compound, space group, theory, reflectance (λ = 450 nm) [%], reflectance (λ = 550 nm) [%], reflectance (λ = 633 nm) [%], reflectance (λ = 650 nm) [%]
HfTiNi2Cu2Ga2, P-4m2, r2SCAN meta-GGA, 46, 42, 42, 43
Pd₄Cu₃Ag₂, C2/m, r2SCAN meta-GGA, 53, 59, 62, 63
NaSrB₁₂, Fm3̄m, r2SCAN meta-GGA, 21, 11, 4, 3
Zr₂IrAl₃, P6₃/mmc, r2SCAN meta-GGA, 46, 51, 53, 54
La₂Ru₂Cu, C2/c, r2SCAN meta-GGA, 59, 56, 56, 56
LaNiGa₂, R3̄m, r2SCAN meta-GGA, 47, 45, 50, 50
Rh4CuIn3, P4/mmm, r2SCAN meta-GGA, 50, 54, 56, 55
Ir₃PdGa₄, P4/mmm, r2SCAN meta-GGA, 43, 46, 50, 51
TiVAl2, P4/mmm, r2SCAN meta-GGA, 51, 53, 53, 53
Sr₂Zn₄Ge₃Bi, P4̄m2, r2SCAN meta-GGA, 57, 51, 51, 50
Rh₅Zn₂SnB₂, P4/mbm, r2SCAN meta-GGA, 47, 50, 52, 52
Sr₂AgGa₃Ge₄, P4̄m2, r2SCAN meta-GGA, 55, 52, 53, 53
Y₂Ir₂Sn, Immm, r2SCAN meta-GGA, 43, 41, 45, 46
Sc3P2, Pnma, r2SCAN meta-GGA, 36, 29, 30, 32
TiGa₆, P6₃/mmc, r2SCAN meta-GGA, 61, 63, 61, 61
ordered Nb₃In₀.₂₅Ga₀.₇₅, Pmmm, r2SCAN meta-GGA, 54, 58, 60, 60
Y2Rh5Ga4, Fmmm, r2SCAN meta-GGA, 52, 56, 60, 60
Ta₄SiSe₈, F4̄3m, r2SCAN meta-GGA, 35, 33, 37, 38
Y₃Pd₂Ag₂, Cmmm, r2SCAN meta-GGA, 40, 45, 52, 53
YB₆, Pm3̄m, r2SCAN meta-GGA, 27, 15, 6, 15
Y4Ni2Zn3, P2/m, r2SCAN meta-GGA, 51, 53, 54, 55
Ta3VGe2C2, P3m1, r2SCAN meta-GGA, 49, 49, 52, 53
Ni₅SiSb, P4/mmm, r2SCAN meta-GGA, 47, 53, 60, 61
anti-CdI2-type Ti₂O, -, r2SCAN meta-GGA, 44, 50, 53, 53
V₃Ge, P4/mmm, r2SCAN meta-GGA, 55, 59, 59, 59
ScGa₂, P6/mmm, r2SCAN meta-GGA, 57, 54, 54, 54
BaZn₂In₂, I4/mmm, r2SCAN meta-GGA, 57, 53, 59, 59
Mg3Pd2Sn2, C2/m, r2SCAN meta-GGA, 60, 59, 60, 60
Y₃GaTe₂, Immm, r2SCAN+rVV10, 34, 34, 37, 38
LaRu2C2, Fddd, r2SCAN meta-GGA, 46, 52, 49, 49
AgPdS₄, P2/c, r2SCAN meta-GGA, 26, 33, 33, 34
Zr₃Au₄Ge₂, P6̄2m, r2SCAN meta-GGA, 53, 51, 48, 48